First-principles data

According to r²SCAN+rVV10, the 197Au nuclear gamma resonance (NGR) spectrum of monoclinic AuVO$_{4}$ (Cc) has a gold quadrupole splitting Δ of -1.15 mm/s, a main component V$_{zz}$ of the EFG tensor at Au of -9.87 ×10²¹ V/m² and an EFG asymmetry parameter η at the Au site of 0.77.

At the r²SCAN+rVV10 level, the 193Ir Mössbauer spectrum of TlIrBr6 (C2/m) shows an iridium quadrupole splitting Δ of 2.12 mm/s, a main component V$_{zz}$ of the EFG tensor at Ir of 13.5 ×10²¹ V/m² and an EFG asymmetry parameter η at the Ir site of 0.29.